First-principles data

Cmce BaSiN2(010) on P3221 SiO2(10-10)
functional: r2SCAN+rVV10
shortest nearest-neighbour distance across the interface: 2.47 Å

hexagonal Zr (0001)/thortveitite-type In$_{2}$Si$_{2}$O$_{7}$ (110) interface
functional: r2SCAN+rVV10
remark: this method failed a lab check: work of separation
work per unit area to separate the interface into two free surfaces: 3.20 J m⁻²

Cmcm Sr2Ta2O7(010) on P42/mnm MnF2(100)
functional: r2SCAN+rVV10
work per unit area to separate the interface into two free surfaces: 0.641 J m⁻²
shortest nearest-neighbour distance across the interface: 2.19 Å
interface dipole potential: -1.80 eV

fluorite CaF$_{2}$ (110)/M'-GdTaO$_{4}$ (001) interface
functional: r2SCAN+rVV10
work per unit area to separate the interface into two free surfaces: 1.05 J m⁻²
shortest nearest-neighbour distance across the interface: 2.22 Å
interface dipole potential: -1.88 eV

cubic LiCl (100)/cubic C (100) stack
functional: r2SCAN+rVV10 with HSE06 band edges
barrier height for holes going from LiCl to C: -1.57 eV
barrier height for electrons going from C to LiCl: 1.02 eV

fcc Ag (111)/tetragonal Ba$_{2}$HfS$_{4}$ (001)
functional: r2SCAN+rVV10 with HSE06 band edges
remark: this method failed a lab check: a barrier's change between two metals on one substrate
n-type barrier height: -0.273 eV
p-type barrier height: 1.90 eV

Ta$_{3}$Ca/a-Al$_{2}$O$_{3}$
functional: r²SCAN
remark: a learned potential made the glass; this method failed a lab check: effective work function on HfO₂
eWF: 3.26 eV

Fm-3m Rb2SnCl6(110) on Fd-3m Ge(110), fit 2
functional: r2SCAN+rVV10 with HSE06 band edges
barrier height for holes going from Rb$_{2}$SnCl$_{6}$ to Ge: -3.48 eV
barrier height for electrons going from Ge to Rb$_{2}$SnCl$_{6}$: -0.376 eV

hexagonal Ti$_{5}$Si$_{3}$ (10-10)/monoclinic ScNbO$_{4}$ (110) interface
functional: r2SCAN+rVV10
shortest nearest-neighbour distance across the interface: 1.93 Å
interface dipole potential: 0.234 eV

Y3ScO6 in R-3, (21-34) surface
functional: r²SCAN
surface energy: 1.36 J m⁻²

R-3m RbDyS2(10-14) on P-3m1 BaMg2As2(0001)
functional: r2SCAN+rVV10
work per unit area to separate the interface into two free surfaces: 0.760 J m⁻²
shortest nearest-neighbour distance across the interface: 2.50 Å
interface dipole potential: -0.621 eV

F-43m ZnS(111)A on R-3m SrUO4(01-12), fit 2
functional: r2SCAN+rVV10 with HSE06 band edges
barrier height for holes going from ZnS to SrUO$_{4}$: 1.92 eV
barrier height for electrons going from SrUO$_{4}$ to ZnS: 1.97 eV

L12 HfIr$_{3}$ (110)/orthorhombic Sr$_{3}$Sn$_{2}$O$_{7}$ (100) interface, fit 2
functional: r2SCAN+rVV10
shortest nearest-neighbour distance across the interface: 2.19 Å
interface dipole potential: 2.89 eV

cubic CdTe (111)A/rhombohedral Bi$_{2}$Te$_{3}$ (0001) stack, fit 2
functional: r2SCAN+rVV10 with HSE06 band edges
barrier height for holes going from CdTe to Bi$_{2}$Te$_{3}$: 0.710 eV
barrier height for electrons going from Bi$_{2}$Te$_{3}$ to CdTe: 1.74 eV
lab value: the interface of CdTe with Bi2Te3: valence band offset 0.22 eV (Bi2Te3's edge is the higher, (111) face, type-I interface on CdTe(111), XPS and UPS), conduction band offset 1.12 eV (CdTe's edge is the higher, (111) face, type-I interface on CdTe(111), XPS and UPS)

cubic BaO (100)/cubic KCl (100) interface
functional: r2SCAN+rVV10
work per unit area to separate the interface into two free surfaces: 0.247 J m⁻²
shortest nearest-neighbour distance across the interface: 3.27 Å
interface dipole potential: 0.107 eV

P63/mmc Co(10-10) on P4/nmm LaOF(101)
functional: r2SCAN+rVV10
shortest nearest-neighbour distance across the interface: 1.96 Å
interface dipole potential: 1.42 eV